Relaxed structures from a DFT study of Mo(C6H6)(CO)3 adsorbed on Mo(110) precovered with 9.1 O per nm²

They can include metastable forms and reference structures, such as a clean host or a free molecule. Learned potentials proposed many of the starting structures, and made any amorphous part.

A slab (C9H6Mo101O19), relaxed in rev-vdW-DF2 with the first 50 atoms held:
135
Lattice="13.6343 0 0 -4.5448 12.8545 0 0 0 25" pbc="T T F"
Mo 0 0 6
Mo 2.727 0 6
Mo 5.454 0 6
Mo 8.181 0 6
Mo 10.907 0 6
Mo -0.909 2.571 6
Mo 1.818 2.571 6
Mo 4.545 2.571 6
Mo 7.272 2.571 6
Mo 9.998 2.571 6
Mo -1.818 5.142 6
Mo 0.909 5.142 6
Mo 3.636 5.142 6
Mo 6.363 5.142 6
Mo 9.089 5.142 6
Mo -2.727 7.713 6
Mo 0 7.713 6
Mo 2.727 7.713 6
Mo 5.454 7.713 6
Mo 8.181 7.713 6
Mo -3.636 10.284 6
Mo -0.909 10.284 6
Mo 1.818 10.284 6
Mo 4.545 10.284 6
Mo 7.272 10.284 6
Mo 0.909 1.286 8.226
Mo 3.636 1.286 8.226
Mo 6.363 1.286 8.226
Mo 9.089 1.286 8.226
Mo 11.816 1.286 8.226
Mo 0 3.856 8.226
Mo 2.727 3.856 8.226
Mo 5.454 3.856 8.226
Mo 8.181 3.856 8.226
Mo 10.907 3.856 8.226
Mo -0.909 6.427 8.226
Mo 1.818 6.427 8.226
Mo 4.545 6.427 8.226
Mo 7.272 6.427 8.226
Mo 9.999 6.427 8.226
Mo -1.818 8.998 8.226
Mo 0.909 8.998 8.226
Mo 3.636 8.998 8.226
Mo 6.363 8.998 8.226
Mo 9.089 8.998 8.226
Mo -2.727 11.569 8.226
Mo 0 11.569 8.226
Mo 2.727 11.569 8.226
Mo 5.454 11.569 8.226
Mo 8.181 11.569 8.226
Mo 8.186 0.038 10.398
Mo 1.856 2.528 10.435
Mo 7.305 2.569 10.449
Mo 10.019 2.596 10.441
Mo 3.677 5.145 10.423
Mo 2.764 7.714 10.449
Mo 5.453 7.731 10.447
Mo 1.795 10.27 10.397
Mo 9.09 12.811 10.432
Mo 5.465 0.001 10.508
Mo -0.877 2.549 10.467
Mo 4.582 2.546 10.521
Mo -1.789 5.122 10.483
Mo 0.953 5.114 10.473
Mo 6.376 5.142 10.457
Mo 9.114 5.139 10.465
Mo -2.709 7.682 10.478
Mo 0.005 7.672 10.453
Mo 8.177 7.712 10.473
Mo -0.895 10.252 10.468
Mo 4.561 10.279 10.45
Mo 7.264 10.28 10.465
Mo 10.004 10.26 10.47
Mo -1.764 12.817 10.48
Mo 6.362 12.842 10.451
Mo 2.798 11.516 12.506
Mo 0.955 1.019 12.645
Mo 9.228 1.35 12.629
Mo 11.952 1.307 12.636
Mo 5.534 3.865 12.582
Mo 1.864 6.291 12.601
Mo 7.351 6.492 12.634
Mo 0.951 8.865 12.623
Mo 3.533 1.319 12.742
Mo 0.197 3.685 12.691
Mo 11.025 3.826 12.712
Mo 2.907 3.904 12.693
Mo 8.224 3.888 12.722
Mo -0.806 6.286 12.73
Mo 10.086 6.391 12.735
Mo 4.63 6.463 12.708
Mo -1.742 8.885 12.715
Mo 3.59 8.93 12.658
Mo 9.126 8.96 12.713
Mo 6.308 9.07 12.748
Mo -2.7 11.422 12.656
Mo 8.14 11.545 12.733
Mo 5.458 11.639 12.65
Mo 6.505 1.27 12.841
Mo 0.063 11.47 12.845
O 1.817 2.547 13.721
O 13.183 0.322 13.9
O 9.575 2.938 13.881
O 12.363 2.873 13.881
O 6.76 3.01 13.926
O 4.2 4.855 13.888
O 0.626 5.347 13.87
O 8.584 5.547 13.881
O 11.409 5.451 13.925
O -0.405 7.941 13.876
O 10.447 8.034 13.909
O 4.916 8.06 13.918
O 7.652 8.091 13.867
O -1.427 10.564 13.927
O 9.502 10.624 13.874
O 6.688 10.711 13.934
C 8.022 0.051 14.049
C 1.761 10.41 14.064
C 4.884 0.404 14.263
O 9.339 0.087 14.361
O 2.17 9.157 14.369
O 3.956 1.158 14.756
Mo 1.86 12.182 15.07
H 8.144 1.19 16.837
H 2.802 9.782 16.838
H 4.431 11.682 16.775
C 7.437 0.365 16.931
C 2.448 10.809 16.935
C 3.365 11.877 16.899
C 6.051 0.623 17.035
H 5.683 1.649 17.008
H 0.342 10.238 16.967
C 1.051 11.066 17.006
C 0.585 12.399 17.065
H -0.486 12.606 17.07

A slab (C9H6Mo101O19), relaxed in rev-vdW-DF2 with the first 50 atoms held:
135
Lattice="13.6343 0 0 -4.5448 12.8545 0 0 0 25" pbc="T T F"
Mo 0 0 6
Mo 2.727 0 6
Mo 5.454 0 6
Mo 8.181 0 6
Mo 10.907 0 6
Mo -0.909 2.571 6
Mo 1.818 2.571 6
Mo 4.545 2.571 6
Mo 7.272 2.571 6
Mo 9.998 2.571 6
Mo -1.818 5.142 6
Mo 0.909 5.142 6
Mo 3.636 5.142 6
Mo 6.363 5.142 6
Mo 9.089 5.142 6
Mo -2.727 7.713 6
Mo 0 7.713 6
Mo 2.727 7.713 6
Mo 5.454 7.713 6
Mo 8.181 7.713 6
Mo -3.636 10.284 6
Mo -0.909 10.284 6
Mo 1.818 10.284 6
Mo 4.545 10.284 6
Mo 7.272 10.284 6
Mo 0.909 1.286 8.226
Mo 3.636 1.286 8.226
Mo 6.363 1.286 8.226
Mo 9.089 1.286 8.226
Mo 11.816 1.286 8.226
Mo 0 3.856 8.226
Mo 2.727 3.856 8.226
Mo 5.454 3.856 8.226
Mo 8.181 3.856 8.226
Mo 10.907 3.856 8.226
Mo -0.909 6.427 8.226
Mo 1.818 6.427 8.226
Mo 4.545 6.427 8.226
Mo 7.272 6.427 8.226
Mo 9.999 6.427 8.226
Mo -1.818 8.998 8.226
Mo 0.909 8.998 8.226
Mo 3.636 8.998 8.226
Mo 6.363 8.998 8.226
Mo 9.089 8.998 8.226
Mo -2.727 11.569 8.226
Mo 0 11.569 8.226
Mo 2.727 11.569 8.226
Mo 5.454 11.569 8.226
Mo 8.181 11.569 8.226
Mo 8.205 0.023 10.404
Mo 4.606 2.541 10.446
Mo 10.038 2.585 10.448
Mo -0.018 7.685 10.444
Mo 1.793 10.256 10.405
Mo 7.269 10.276 10.448
Mo -4.525 12.832 10.429
Mo -0.863 2.54 10.482
Mo 1.877 2.544 10.459
Mo 7.314 2.563 10.47
Mo -1.803 5.129 10.468
Mo 0.939 5.116 10.474
Mo 3.663 5.133 10.456
Mo 6.375 5.139 10.476
Mo 9.11 5.143 10.476
Mo 2.74 7.707 10.459
Mo 5.452 7.712 10.468
Mo 8.175 7.716 10.478
Mo 10.912 7.695 10.468
Mo -3.628 10.271 10.456
Mo -0.895 10.251 10.46
Mo 4.566 10.268 10.451
Mo -1.768 12.813 10.461
Mo 0.957 12.818 10.467
Mo 6.39 12.827 10.469
Mo 2.825 11.507 12.516
Mo 3.78 1.216 12.565
Mo 9.277 1.306 12.646
Mo 12.031 1.277 12.649
Mo 5.575 3.843 12.647
Mo 1.833 6.259 12.637
Mo 0.903 8.832 12.643
Mo 9.062 8.927 12.64
Mo -2.674 11.511 12.561
Mo 1.109 1.201 12.709
Mo 2.902 3.741 12.726
Mo 0.155 3.753 12.722
Mo 8.295 3.83 12.718
Mo 11.033 3.812 12.709
Mo -0.866 6.338 12.706
Mo 4.522 6.423 12.741
Mo 7.299 6.404 12.716
Mo 10.042 6.373 12.732
Mo -1.832 8.949 12.726
Mo 3.573 8.954 12.655
Mo 6.289 9.032 12.749
Mo 8.229 11.525 12.71
Mo 5.502 11.631 12.663
Mo 6.544 1.256 12.827
Mo 0.104 11.439 12.843
O 13.353 0.247 13.867
O 1.525 2.796 13.901
O 12.355 2.849 13.885
O 9.623 2.888 13.893
O 6.831 2.951 13.924
O 0.466 5.407 13.887
O 3.161 5.388 13.886
O 11.36 5.442 13.913
O 5.861 5.463 13.869
O 8.619 5.474 13.909
O -0.492 7.991 13.885
O 4.863 8.093 13.912
O 7.653 8.086 13.862
O 10.362 8.068 13.886
O -1.488 10.645 13.898
O 6.792 10.696 13.896
C 8.066 0.011 14.062
C 1.735 10.414 14.068
C 4.878 0.426 14.265
O 9.381 0.038 14.384
O 2.133 9.156 14.373
O 3.89 1.126 14.706
Mo 1.867 12.195 15.07
H 8.121 1.229 16.841
H 4.428 11.727 16.803
C 7.421 0.398 16.933
H 2.815 9.812 16.86
C 2.452 10.836 16.947
C 3.359 11.913 16.915
C 6.033 0.646 17.02
H 5.655 1.668 16.985
H 0.351 10.249 16.965
C 1.052 11.084 17.004
H -0.498 12.612 17.042
C 0.574 12.413 17.051

A slab (C9H6Mo101O19), relaxed in rev-vdW-DF2 with the first 50 atoms held:
135
Lattice="13.6343 0 0 -4.5448 12.8545 0 0 0 25" pbc="T T F"
Mo 0 0 6
Mo 2.727 0 6
Mo 5.454 0 6
Mo 8.181 0 6
Mo 10.907 0 6
Mo -0.909 2.571 6
Mo 1.818 2.571 6
Mo 4.545 2.571 6
Mo 7.272 2.571 6
Mo 9.998 2.571 6
Mo -1.818 5.142 6
Mo 0.909 5.142 6
Mo 3.636 5.142 6
Mo 6.363 5.142 6
Mo 9.089 5.142 6
Mo -2.727 7.713 6
Mo 0 7.713 6
Mo 2.727 7.713 6
Mo 5.454 7.713 6
Mo 8.181 7.713 6
Mo -3.636 10.284 6
Mo -0.909 10.284 6
Mo 1.818 10.284 6
Mo 4.545 10.284 6
Mo 7.272 10.284 6
Mo 0.909 1.286 8.226
Mo 3.636 1.286 8.226
Mo 6.363 1.286 8.226
Mo 9.089 1.286 8.226
Mo 11.816 1.286 8.226
Mo 0 3.856 8.226
Mo 2.727 3.856 8.226
Mo 5.454 3.856 8.226
Mo 8.181 3.856 8.226
Mo 10.907 3.856 8.226
Mo -0.909 6.427 8.226
Mo 1.818 6.427 8.226
Mo 4.545 6.427 8.226
Mo 7.272 6.427 8.226
Mo 9.999 6.427 8.226
Mo -1.818 8.998 8.226
Mo 0.909 8.998 8.226
Mo 3.636 8.998 8.226
Mo 6.363 8.998 8.226
Mo 9.089 8.998 8.226
Mo -2.727 11.569 8.226
Mo 0 11.569 8.226
Mo 2.727 11.569 8.226
Mo 5.454 11.569 8.226
Mo 8.181 11.569 8.226
Mo 8.187 0.043 10.399
Mo 7.296 2.59 10.437
Mo 10.022 2.574 10.431
Mo 0.022 7.682 10.429
Mo 10.001 10.192 10.445
Mo 1.791 10.331 10.388
Mo 9.121 12.761 10.446
Mo 5.429 0.041 10.543
Mo -0.868 2.495 10.459
Mo 1.86 2.535 10.468
Mo 4.562 2.598 10.531
Mo -1.788 5.08 10.459
Mo 0.954 5.116 10.467
Mo 9.112 5.129 10.458
Mo 3.627 5.186 10.453
Mo 6.345 5.151 10.475
Mo -2.682 7.645 10.484
Mo 5.436 7.738 10.46
Mo 8.17 7.682 10.467
Mo 2.739 7.769 10.454
Mo -0.892 10.261 10.46
Mo 4.556 10.298 10.464
Mo 7.266 10.255 10.464
Mo -1.772 12.815 10.475
Mo 6.375 12.82 10.458
Mo 2.793 11.65 12.534
Mo 9.231 1.337 12.626
Mo 5.463 3.956 12.607
Mo 7.34 6.484 12.64
Mo 1.707 6.659 12.613
Mo -1.667 8.708 12.636
Mo 0.922 9.207 12.589
Mo 1.052 0.873 12.66
Mo 11.986 1.201 12.653
Mo 0.147 3.507 12.669
Mo 11.013 3.725 12.706
Mo 8.219 3.888 12.7
Mo 2.747 4.107 12.726
Mo -0.809 6.025 12.677
Mo 10.097 6.311 12.742
Mo 4.553 6.551 12.747
Mo 9.153 8.86 12.711
Mo 3.567 9.051 12.653
Mo 6.329 9.063 12.744
Mo -2.674 11.176 12.653
Mo 8.193 11.467 12.737
Mo 5.482 11.636 12.657
Mo 6.517 1.366 12.788
Mo 3.565 1.583 12.812
Mo -0.075 11.743 12.899
O -0.034 7.694 13.645
O 1.826 2.524 13.693
O 0.969 5.112 13.717
O -1.874 12.688 13.735
O 13.197 0.223 13.91
O 12.331 2.752 13.904
O 9.54 2.914 13.884
O 6.742 3.11 13.901
O 4.183 4.964 13.902
O 11.412 5.345 13.935
O 8.576 5.534 13.883
O 10.54 7.958 13.884
O 7.646 8.07 13.888
O 4.88 8.153 13.918
O 9.553 10.492 13.901
O 6.717 10.699 13.934
C 8.118 0.071 14.094
C 1.567 10.7 14.079
O 9.432 0.091 14.384
C 5.094 0.894 14.379
O 2.043 9.457 14.365
O 4.195 1.666 14.826
Mo 1.894 12.432 15.121
H 4.454 11.855 16.803
H 8.227 1.381 16.907
H 2.785 9.99 16.866
C 3.393 12.073 16.94
C 7.501 0.571 16.994
H 0.34 10.501 17.036
C 2.455 11.023 16.973
H 4.108 0.031 17.145
C 6.122 0.859 17.098
H 5.775 1.892 17.087
C 1.066 11.314 17.062
C 0.629 12.654 17.133

A slab (C9H6Mo101O19), relaxed in rev-vdW-DF2 with the first 50 atoms held:
135
Lattice="13.6343 0 0 -4.5448 12.8545 0 0 0 25" pbc="T T F"
Mo 0 0 6
Mo 2.727 0 6
Mo 5.454 0 6
Mo 8.181 0 6
Mo 10.907 0 6
Mo -0.909 2.571 6
Mo 1.818 2.571 6
Mo 4.545 2.571 6
Mo 7.272 2.571 6
Mo 9.998 2.571 6
Mo -1.818 5.142 6
Mo 0.909 5.142 6
Mo 3.636 5.142 6
Mo 6.363 5.142 6
Mo 9.089 5.142 6
Mo -2.727 7.713 6
Mo 0 7.713 6
Mo 2.727 7.713 6
Mo 5.454 7.713 6
Mo 8.181 7.713 6
Mo -3.636 10.284 6
Mo -0.909 10.284 6
Mo 1.818 10.284 6
Mo 4.545 10.284 6
Mo 7.272 10.284 6
Mo 0.909 1.286 8.226
Mo 3.636 1.286 8.226
Mo 6.363 1.286 8.226
Mo 9.089 1.286 8.226
Mo 11.816 1.286 8.226
Mo 0 3.856 8.226
Mo 2.727 3.856 8.226
Mo 5.454 3.856 8.226
Mo 8.181 3.856 8.226
Mo 10.907 3.856 8.226
Mo -0.909 6.427 8.226
Mo 1.818 6.427 8.226
Mo 4.545 6.427 8.226
Mo 7.272 6.427 8.226
Mo 9.999 6.427 8.226
Mo -1.818 8.998 8.226
Mo 0.909 8.998 8.226
Mo 3.636 8.998 8.226
Mo 6.363 8.998 8.226
Mo 9.089 8.998 8.226
Mo -2.727 11.569 8.226
Mo 0 11.569 8.226
Mo 2.727 11.569 8.226
Mo 5.454 11.569 8.226
Mo 8.181 11.569 8.226
Mo 8.203 0.026 10.403
Mo 10.03 2.589 10.434
Mo 9.108 5.14 10.442
Mo -0.007 7.676 10.445
Mo 1.8 10.256 10.399
Mo 4.572 10.264 10.449
Mo 1.868 2.533 10.464
Mo 4.597 2.538 10.452
Mo -0.872 2.552 10.472
Mo 7.313 2.571 10.479
Mo -1.799 5.126 10.459
Mo 0.946 5.113 10.475
Mo 3.664 5.126 10.453
Mo 6.374 5.139 10.466
Mo 2.753 7.703 10.458
Mo 5.472 7.703 10.477
Mo 8.17 7.716 10.468
Mo 10.906 7.691 10.48
Mo -0.895 10.249 10.469
Mo -3.629 10.278 10.474
Mo 7.276 10.281 10.467
Mo -4.523 12.836 10.455
Mo -1.77 12.813 10.454
Mo 0.953 12.826 10.46
Mo 6.377 12.837 10.457
Mo 2.815 11.503 12.512
Mo 3.756 1.194 12.564
Mo 9.259 1.296 12.638
Mo 11.977 1.338 12.628
Mo 5.561 3.838 12.641
Mo 1.862 6.255 12.635
Mo 0.943 8.831 12.641
Mo 3.603 8.95 12.648
Mo 1.073 1.178 12.73
Mo 2.887 3.725 12.731
Mo 0.132 3.756 12.719
Mo 8.256 3.82 12.658
Mo 10.954 3.879 12.723
Mo -0.835 6.342 12.705
Mo 4.546 6.413 12.734
Mo 7.376 6.398 12.705
Mo 10.06 6.424 12.658
Mo -1.752 8.928 12.716
Mo 6.33 9.031 12.749
Mo 9.106 8.965 12.707
Mo -2.677 11.47 12.652
Mo 5.475 11.615 12.654
Mo 8.18 11.59 12.737
Mo 6.511 1.226 12.836
Mo 0.086 11.423 12.832
O 5.937 5.467 13.842
O 13.234 0.372 13.88
O 1.497 2.796 13.896
O 9.554 2.922 13.88
O 12.305 2.919 13.877
O 6.838 2.95 13.896
O 0.483 5.41 13.882
O 3.187 5.378 13.884
O 11.331 5.499 13.896
O -0.436 7.98 13.894
O 7.679 8.038 13.876
O 10.423 8.019 13.877
O 4.898 8.08 13.894
O -1.417 10.591 13.936
O 9.528 10.647 13.864
O 6.719 10.696 13.91
C 8.037 0.016 14.068
C 1.758 10.397 14.062
C 4.858 0.411 14.275
O 9.352 0.051 14.38
O 2.175 9.147 14.371
O 3.874 1.113 14.716
Mo 1.849 12.177 15.074
H 2.859 9.794 16.831
H 4.405 11.764 16.829
H 8.017 1.233 16.903
H 0.379 10.144 16.909
C 2.459 10.804 16.932
C 3.329 11.911 16.931
C 7.344 0.377 16.97
C 5.947 0.575 17.043
H 5.535 1.584 17.025
C 1.051 11.001 16.974
C 0.526 12.311 17.042
H -0.552 12.473 17.023
